Simulation summary

compound; symmetry; case; experiment; theory; remark; CBM effective mass [m₀]
monoclinic ordered Al₀.₇₅In₀.₂₅N; Cm, #8; -; -; mBJ; -; 0.30
rhombohedral TiMnO₃; R3c, #161; +1.5% (0001) biaxial strain; -; DFT (r2SCAN); doubtful; 2.45
tetragonal SnHfSr₂O₆; P4/mmm, #123; pressure: 5 GPa; -; DFT (PBEsol); -; 0.32
hexagonal B₂NP; P6̄m2, #187; -; -; r2SCAN+rVV10; -; 0.24
rhombohedral CuPF₄; R3̄m, #166; -; -; DFT-LDA; -; 1.20
Y2GeSiO7; Cm; +1.5% uniaxial strain along [001]; -; DFT (PBE); -; 0.49
rhombohedral Pb₄Sb₂S₅Te₂; R3̄m, #166; uniaxially strained by -0.8% along [11̄00]; -; rev-vdW-DF2; doubtful: the gap is so narrow that the bands may be inverted; 0.09
rhombohedral ordered Sc₀.₅Ga₀.₅N; R3̄m, #166; uniaxially strained by -1.5% along [0001]; -; DFT (PBEsol); -; 0.50
zircon-type ScPO4; I41/amd; -1.5% uniaxial strain along [110]; -; DFT (PBEsol); doubtful; 2.16
BaCaTi2O6; Fm-3m; -0.75% biaxial strain in the (111) plane; -; vdW-DF-cx; doubtful: the result may have an error that comes from the set-up or the analysis; 0.57
orthorhombic Bi₄O₄Cl₃Br; Amm2, #38; -1.5% (001) biaxial strain; -; PBE+D3(BJ); -; 0.38
monoclinic Mo₄S₃Se₄Te; Cm, #8; uniaxially strained by +0.8% along [010]; -; PBE+D3(BJ); doubtful; 0.63
trigonal Te; P3₁21, #152; -; electron mass = 0.08 m_e (density-of-states); DFT (PBE); -; 0.07
cubic PdScSb; F4̄3m, #216; cell parameters taken from ScNiSb; -; DFT-LDA; -; 0.77
monoclinic ordered Ga₁.₅Al₀.₅O₃; Cm, #8; uniaxially strained by +3% along [001]; -; DFT (PBE); -; 0.27
Mg2TiSiO6; R3; -; -; DFT-LDA; -; 2.04